Computed values

Calculations on a (1 0 0)-oriented AgCd2AlS4 surface (I-42m) (film 5.7 angstroms in thickness) with HSE03 (remark: doubtful: it includes the strain energy of another functional's geometry) yield a surface energy of 0.63 J/m2.